Compound  Symmetry  System  Theory  Remark  Result
Fe₂Ni₅Pt₂  -  (100)-oriented film, slab thickness of about 12 Å, indexed in the ordered cell, Ni atoms nearest the surface replaced with Co  DFT (LDA)  -  density of states N(E) averaged over approximately EF ± 0.2 eV 1.106 states/eV per atom; spin polarization near the Fermi level -63.26 %; maximum atom-resolved spin moment 2.677 Bohr magnetons
Au₉Ti  C2/m, monoclinic  -  hybrid DFT (HSE06)  -  density of states N(E) averaged over approximately EF ± 0.2 eV 0.337 states/eV per atom
Au₄In₃Pd₂  -  (001)-oriented film, slab thickness of about 8 Å, indexed in the ordered cell, In atoms nearest the surface replaced with Ga  DFT (PBEsol)  -  density of states N(E) averaged over approximately EF ± 0.2 eV 0.329 states/eV per atom
Sc2TeSe  P-6m2  (11-20) surface, 3.9 Å film  DFT (r2SCAN)  -  density of states N(E) averaged over approximately EF ± 0.2 eV 0.808 states/eV per atom
MoW (100) surface  P4/nmm, tetragonal  t_film = 11.1 Å  hybrid DFT (HSE06)  doubtful  density of states N(E) averaged over approximately EF ± 0.2 eV 0.541 states/eV per atom
NbSi₆TaW (100) surface  Fmm2, orthorhombic  t_film = 4.6 Å  r2SCAN+D3(BJ)-ATM+SOC  -  density of states N(E) averaged over approximately EF ± 0.2 eV 0.636 states/eV per atom
VZrCN  R-3m  (11-20) surface, 4.6 Å film  DFT (LDA)  -  density of states N(E) averaged over approximately EF ± 0.2 eV 0.476 states/eV per atom
rock-salt SbTm  -  -  hybrid DFT (HSE06)  -  density of states N(E) averaged over approximately EF ± 0.2 eV 1.329 states/eV per atom; spin polarization near the Fermi level -62.07 %; maximum atom-resolved spin moment 1.355 Bohr magnetons